Al(C2H5)2Cp adsorbed on Al-terminated Al3Ti(110) by optB88-vdW//rev-vdW-DF2 (remark: the same calculation in rev-vdW-DF2 missed its lab check on binding energies) → Gibbs free energy change on adsorption (harmonic) at 200 °C and 10 Pa 0.32 eV, Gibbs free energy change on adsorption (harmonic) at 300 °C and 10 Pa 0.62 eV, Gibbs free energy change on adsorption (harmonic) at 400 °C and 10 Pa 0.91 eV
CH4 adsorbed on Ir(111) by rev-vdW-DF2 (remark: this method missed its lab check on binding energies) → Gibbs free energy change on adsorption (harmonic) at 200 °C and 10 Pa 0.67 eV, Gibbs free energy change on adsorption (harmonic) at 300 °C and 10 Pa 0.82 eV, Gibbs free energy change on adsorption (harmonic) at 400 °C and 10 Pa 0.97 eV
Si2H6 adsorbed on Si-terminated tetragonal MoSi2(112) by optB88-vdW//rev-vdW-DF2 (remark: the same calculation in rev-vdW-DF2 missed its lab check on binding energies) → Gibbs free energy change on adsorption (harmonic) at 200 °C and 10 Pa 0.62 eV, Gibbs free energy change on adsorption (harmonic) at 300 °C and 10 Pa 0.84 eV, Gibbs free energy change on adsorption (harmonic) at 400 °C and 10 Pa 1.05 eV
adsorbed cyclo-C(CH2CH3)CH2CH2CH2CH2CH on the (110) surface of molybdenum by rev-vdW-DF2 (remark: this method missed its lab check on binding energies) → Gibbs free energy change on adsorption (harmonic) at 200 °C and 10 Pa -0.29 eV, Gibbs free energy change on adsorption (harmonic) at 300 °C and 10 Pa 0.00 eV, Gibbs free energy change on adsorption (harmonic) at 400 °C and 10 Pa 0.29 eV
adsorbed SiCl3CH3 on Si-terminated CoSi2(111) by r²SCAN+rVV10//rev-vdW-DF2 (remark: the same calculation in rev-vdW-DF2 missed its lab check on binding energies) → Gibbs free energy change on adsorption (harmonic) at 200 °C and 10 Pa 0.78 eV, Gibbs free energy change on adsorption (harmonic) at 300 °C and 10 Pa 1.02 eV, Gibbs free energy change on adsorption (harmonic) at 400 °C and 10 Pa 1.25 eV
PF3 adsorbed on Ni/Si-terminated NiSi(111) by rev-vdW-DF2 (remark: this method missed its lab check on binding energies) → Gibbs free energy change on adsorption (harmonic) at 200 °C and 10 Pa 0.43 eV, Gibbs free energy change on adsorption (harmonic) at 300 °C and 10 Pa 0.67 eV, Gibbs free energy change on adsorption (harmonic) at 400 °C and 10 Pa 0.92 eV
C2H4 on the Si-terminated (021) facet of TiSi2 in the C49 structure (axis convention a < c < b) by r²SCAN+rVV10//rev-vdW-DF2 (remark: the same calculation in rev-vdW-DF2 missed its lab check on binding energies) → Gibbs free energy change on adsorption (harmonic) at 200 °C and 10 Pa -0.17 eV, Gibbs free energy change on adsorption (harmonic) at 300 °C and 10 Pa 0.09 eV, Gibbs free energy change on adsorption (harmonic) at 400 °C and 10 Pa 0.34 eV
Ru(EtCp)2 adsorbed on Ru(0001) by rev-vdW-DF2 (remark: this method missed its lab check on binding energies) → Gibbs free energy change on adsorption (harmonic) at 200 °C and 10 Pa -0.14 eV, Gibbs free energy change on adsorption (harmonic) at 300 °C and 10 Pa 0.13 eV, Gibbs free energy change on adsorption (harmonic) at 400 °C and 10 Pa 0.41 eV